Computed values

compound & case & theory & remark & result \\
\hline
dissociation of adsorbed HCHO into adsorbed HCO and H on F-precovered Mo(110) (10.7 F atoms per nm²) & simulation cell of 1.12 nm² in the surface plane & harmonic transition-state theory on r²SCAN+rVV10//rev-vdW-DF2 & the same calculation in rev-vdW-DF2 missed its lab check on clean surfaces' barriers; the layer rearranges into a higher form than its reference, and a lower one may exist; the layer has a lower arrangement that the search missed & log10 of the forward rate coefficient in s⁻¹ at 200 °C 9.5; log10 of the forward rate coefficient in s⁻¹ at 300 °C 10.2; log10 of the forward rate coefficient in s⁻¹ at 400 °C 10.7; base-10 logarithm of the per-site reverse rate constant in s⁻¹ at 300 °C and unit coverages 4.8 \\
reaction Ru(acac)2(CO)2* + O* → Ru(CH3C(O)CHC(CH2)O)(acac)(CO)2* + OH* on Ru(0001) precovered with 7.5 O per nm² & 1.59 nm² cell, acac: acetylacetonate & harmonic transition-state theory on rev-vdW-DF2 & this method missed its lab check on clean surfaces' barriers; may be too fast, as any rise to the separated fragments isn't counted & log10 of the forward rate constant in site⁻¹ s⁻¹ at 200 °C and unit coverages 2.6; log10 of the forward rate constant in site⁻¹ s⁻¹ at 300 °C and unit coverages 4.4; log10 of the forward rate constant in site⁻¹ s⁻¹ at 400 °C and unit coverages 5.7 \\